atomic H adsorbed on Al/Ni-terminated NiAl(110) precovered with 8.5 CH3 per nm², 0.94 nm² cell by rev-vdW-DF2 → shortest bond from adsorbate H to surface Ni 1.65 Å